Formula; System; Method; Bader charge of the reacting Ga atom at the transition state [e]; Bader charge of the reacting N atom at the transition state [e]; Bader charge of the reacting H atom at the transition state [e]; Bader charge of the reacting C atom at the transition state [e]
otherwise clean GaN(10-10) surface; reaction C2H5* + H* → C2H6(g) (recombinative desorption) at two top atoms that face each other across a trough (Ga-C2H5 and N-H), 1.32 nm² supercell; r²SCAN+rVV10; 1.63; -1.57; 0.38; -0.44